Task: estimate the LAK on r2SCAN geometries result for an O atom (bonded to 2 In and 1 Ga; 3.76 Å from the defect) at interstitial H (charge -1; as a hydroxyl; nearest metals In at 2.6 Å, Zn at 2.6 Å, Ga at 2.7 Å, Ga at 2.8 Å and In at 3.0 Å) in InGaZnO4 with an amorphous structure (remark: such values missed their lab check; a learned potential made the glass; metals trap two of the electrons, and in HSE06 such forms are almost never as stable as charge +1; includes a lasting rearrangement of the glass).
Answer: electric quadrupole coupling constant C_Q of the O-17 nucleus -4.65 MHz